Calculated properties

[DFT (r2SCAN)] In2Ga3SbAs4 (R3m): formation energy = -0.32 eV per atom
[DFT-PBE] Be1 Na2 O4 Si1 (Pc) (remark: doubtful: it includes the strain energy of another functional's geometry): formation energy = -2.40 eV per atom
[r2SCAN+rVV10] Ba2PbHfO6 (P4/mmm) (remark: doubtful: it includes the strain energy of another functional's geometry): formation energy = -2.89 eV per atom
[PW91] Mg6 S7 Zn1 (R-3m): formation energy = -1.48 eV per atom
[DFT-PBEsol] HfTiSe4 (I41/amd): formation energy = -0.91 eV per atom
[revPBE+D3(BJ)] Br3 K4 Sb3 (Cm) (remark: doubtful: it includes the strain energy of another functional's geometry): formation energy = -1.01 eV per atom
[PET-OMat-S (machine-learned potential)] As1 In1 S1 Te2, two-dimensional crystal: formation energy = -0.07 eV per atom
[DFT-PBEsol] B1 Bi1 Sc3 (Pm-3m): formation energy = -0.62 eV per atom
[DFT (LDA)] CaAl2HfO6 (R32): formation energy = -3.54 eV per atom
[DFT (LDA)] In1 Na1 (Pm-3m) (remark: doubtful: it includes the strain energy of another functional's geometry): formation energy = -0.05 eV per atom
[DFT-PBEsol] Lu1 O7 Sc1 Si2 (C2): formation energy = -3.29 eV per atom
[DFT-PBE] Y2C2IBr, sheet: formation energy = -1.08 eV per atom
[DFT-PBE] Mo2 Nb1 O10 Ti1 (P4mm): formation energy = -2.34 eV per atom
[PET-OMat-S+D3(BJ) (machine-learned potential)] TaNb2P3 (Cm): formation energy = -1.04 eV per atom
[MS2] Ni2 Pb1 Ru1 (Fm-3m): formation energy = 0.38 eV per atom
[DFT (LDA)] Ga4 In4 S1 Se7 (P3m1) (remark: doubtful: it includes the strain energy of another functional's geometry): formation energy = -0.52 eV per atom
[WC] In5P4As (I-4m2): formation energy = -0.19 eV per atom
[DFT (r2SCAN)] Cd3SSe2 (Immm): formation energy = -0.66 eV per atom
[DFT-PBE] MgCdZn2Te4 (P3m1): formation energy = -0.54 eV per atom
[DFT (LDA)] Ge2 O6 Sn1 (C222): formation energy = -1.69 eV per atom
[SevenNet-l3i5 (machine-learned potential)] rock-salt InSe: formation energy = -0.43 eV per atom [observed: InSe (phase not stated): formation enthalpy -118 kJ/mol (298.15 K)]
[DFT-PBEsol] Mn1 Te2 Zn1 (Cm): formation energy = -0.17 eV per atom
[PBE+D3(BJ)] Ga1 In3 S2 Se2 (R3m): formation energy = -0.52 eV per atom
[DFT-PBE] Ca2 Mn6 P5 (I4/mmm): formation energy = -0.69 eV per atom
[PW91] C2 Ge4 Si5 Zr1 (Pm) (remark: doubtful: it includes the strain energy of another functional's geometry): formation energy = 0.12 eV per atom
[DFT-PBE] Co1 Fe2 Mn1 Ni8 (P4mm): formation energy = -0.09 eV per atom
[DFT-PBEsol] Li1 Na1 Te4 Y2 (Cm): formation energy = -1.28 eV per atom
[DFT-PBEsol] Ba1 O6 Ru2 Sr1 (Pmma), Pmma order with 33% unlike pairs: formation energy = -1.87 eV per atom
[SevenNet-l3i5 (machine-learned potential)] ScYAl2O6 (P4/mmm): formation energy = -3.02 eV per atom
[DFT (r2SCAN)] Ni1 Pt1 Sn2 (P-3m1) (remark: doubtful: it includes the strain energy of another functional's geometry): formation energy = -0.45 eV per atom
[PBE+D3] Ag1 As1 Br4 (C2/m) (remark: doubtful: it includes the strain energy of another functional's geometry): formation energy = -0.55 eV per atom
[DFT-PBEsol] Ge2 O8 Pb1 Si1 (P3m1): formation energy = -1.51 eV per atom